With transition-state theory on rev-vdW-DF2//r2SCAN+rVV10 (no better than guessing on published processes), we obtain for the initial uptake of tricarbonyl(trimethylenemethane)ruthenium after the inhibitor 3-hexyne (100 Pa; a layer with a one-molecule gap in each cell wherever it stays) on bare (0001)-oriented Ru relative to (0001)-oriented β-Si3N4 with surface group densities of 6.0 nm⁻² for OH and 6.0 nm⁻² for NH (P_prec = 10 Pa) (remark: this method missed its lab check on sticking probabilities; first steps on ideal surfaces, not a film's selectivity; the limits are for a further step that takes 1 s or no time; the slab has a lower form; this approach missed its lab check on selectivity; uptake on Ru(0001) is rough; uptake on hydroxylated Si3N4 may be too low) a lower bound on log₁₀(r_Ru(0001)/r_Si3N4) for hydroxylated Si3N4 at 250 °C of -0.7, a lower bound on log₁₀(r_Ru(0001)/r_Si3N4) for hydroxylated Si3N4 at 350 °C of -0.7, an upper-bound log₁₀ uptake-rate ratio, Ru(0001)/hydroxylated Si3N4, at 250 °C of 1.8 and an upper-bound log₁₀ uptake-rate ratio, Ru(0001)/hydroxylated Si3N4, at 350 °C of 2.4.